Calculated properties

Crystal, Space group, System, Functional, Work function [eV], measured
CoMnLaSi2, "I-4m2, tetragonal", "(103) surface, outermost layer a half layer of Mn, subsurface Si", r²SCAN, 3.5, -
Pt4B, "R-3m, rhombohedral", "(10-11) surface, outermost layer 2 Pt, subsurface B", r²SCAN, 5.4, -
Ni2HoGe2, "I4/mmm, tetragonal", "(101) surface, outermost layer Ni, subsurface Ge", r²SCAN, 4.8, -
Ga, Cmce, "(110) surface, ending in Ga over Ga", r²SCAN, 4.4, Ga (Cmce): work function 4.4 eV (polycrystal)
LuCoC, P42/mmc, "(001) surface, ending in CoC over Lu", r²SCAN, 5.3, -
In3Hf2Mg, "Cmmm, orthorhombic", "(010) surface, outermost layer Hf, subsurface In", r²SCAN, 3.9, -
CuDy2Ge6, "Amm2, orthorhombic", "(100) surface, outermost layer CuGe4, subsurface Dy2Ge2", r²SCAN, 4.9, -
Zn4Ag3Mg, "Immm, orthorhombic", "(011) surface, outermost layer a half layer of Zn, subsurface Zn and Ag", r²SCAN, 4.2, -